isolated slab with 6 metal-atom layers built from bulk P42/nmc Hf0.5Zr0.5O2 in the (101) orientation, indices relative to a 3.6 × 3.6 × 5.2 Å cell, Hf and Zr ordered in alternate planes, without passivation, 2 Sc_Hf and 1 O vacancy per 45 Å² cell, dopants in the slab's central layers by r2SCAN+rVV10 (remark: not checked against measurements; the doped film is only metastable) -> mean effective coordination number of Sc 6.6, mean bond length of Sc 2.195 Å, mean Bader charge of Sc 2.14 e, shortest distance from Sc to Sc 3.51 Å, shortest distance from Sc to O vacancy 4.20 Å, mean change in the bond vectors far from the dopants 0.12 Å